First-principles data

La6CO5 [C2/m], neutral O vacancy (site 1 of 3), 36-atom cell, from the pure elements / hybrid DFT (HSE06) (remark: doubtful: it includes the strain energy of another functional's geometry) / defect formation energy: 6.31 eV
trigonal Zn<sub>6</sub>S<sub>5</sub>Se [P31m, no. 157], neutral Se-on-S antisite defect (Se<sub>S</sub>) (site 1 of 2), 36-atom supercell, elemental reference states / MACE-MPA-0 (machine-learned potential) / defect formation energy: 0.26 eV
orthorhombic lutetium orthoaluminate (LuAlO<sub>3</sub>) [Imma, no. 74], neutral Li interstitial (Li<sub>i</sub>), 40-atom supercell, elemental reference states / r2SCAN+rVV10 / defect formation energy: 4.38 eV
tetragonal Zr<sub>2</sub>PtNi<sub>3</sub>Si<sub>4</sub> [P-4m2, no. 115], neutral Ni monovacancy (V<sub>Ni</sub>) (4-fold site), 40-atom supercell, elemental reference states / DFT (r2SCAN) / defect formation energy: 1.25 eV